Computed values

Q: What does DFT-r2SCAN give for VNbW2Te8 (space group Imm2, orthorhombic) (remark: doubtful: it includes the strain energy of another functional's geometry)?
A: The E_mix (ref. WVTe4 and WNbTe4, both P-6m2) is -5.607 meV per atom.